Formula; Method; Remark; Binding energy of the free neutral atom to the sheet (positive if bound) [eV]
interstitial Cl inside the layer in free-standing monolayer ZrNCl (β); HSE06; "the same atoms are lower as another defect; not checked against measurements"; -3.47
Br_ad on free-standing ML 2H-MoTe2; rev-vdW-DF2; not checked against measurements; 1.24